hybrid DFT (HSE06) gives interstitial O near the a-HfO2/a-Al2O3 interface (within the a-Al2O3 film, 0.3 Å away from interface no. 2, (2 Al, 1 Hf)-coordinated at net charge 0, (2 Al, 1 Hf)-coordinated at net charge -2) (remark: one site in one model; includes a wider rearrangement of the stack; the defect moves or rebonds away from this site; not converged with the cell's size; this method missed its lab check) a thermodynamic charge-state transition energy (0/-2) measured from the valence band top of amorphous HfO2 of 1.97 eV, a (0/-2) charge transition level below the CBM of amorphous HfO2 of 3.58 eV, a thermodynamic charge-state transition energy (0/-2) measured from the valence band top of amorphous Al2O3 of 1.74 eV and a (0/-2) charge transition level below the CBM of amorphous Al2O3 of 3.70 eV.
TASK predicts that C-on-Hf substitutional defect near the amorphous HfO2/amorphous SiO2 heterointerface (z = 0.1 Å into a-SiO2 (z = 0 at interface 2), bonding neighbors: 7 O) (remark: one site in one model; one charge is only metastable; includes a wider rearrangement of the stack; involves a charge at which the stack's own anions bond to each other; not converged with the cell's size; its depth differs with its charge; the same calculation in HSE06 missed its lab check) has a thermodynamic charge-state transition energy (+2/+1) measured from the valence band top of amorphous HfO2 of -0.41 eV and a thermodynamic charge-state transition energy (+2/0) measured from the valence band top of amorphous HfO2 of -0.20 eV.